First-principles data

r²SCAN run on YScCu2Ge2 [P3m1] finished: calculated density = 6.401 g/cc, average nearest-neighbor distance ⟨d_NN⟩ = 2.580 Å, lattice parameter along the a axis = 4.177 Å, c lattice constant = 6.975 Å, average Cu-site bond length (first coordination sphere) = 2.563 Å